Computed values

rhombohedral AgAu3Sn4 (R3), biaxially strained by +0.5% in the (0001) plane; PBE; lattice constant a: 8.798 Å; lattice constant c: 8.216 Å; density: 10.61 g/cm³; mean distance to the nearest neighbour: 2.898 Å; shortest distance from Ag to its first shell of neighbours: 2.988 Å; longest distance from Ag to its first shell of neighbours: 3.147 Å
SbScSeTe2, 2D form; WC (remark: doubtful: it includes the strain energy of another functional's geometry); formation energy: -0.7 eV/atom